Computed values

compound, system, theory, Hf-Cl distance (breaking bond) [Å], Hf-Cl Mayer bond order (breaking bond), H-P distance (breaking bond) [Å], H-P Mayer bond order (breaking bond), Hf-P distance (forming bond) [Å], Hf-P Mayer bond order (forming bond)
TS of the protolysis HfCl4(g) + PH3(g) → Hf(PH2)Cl3(g) + HCl(g), singlet path, ωB97X-D3(BJ), 2.72, 0.43, 1.84, 0.34, 2.64, 0.82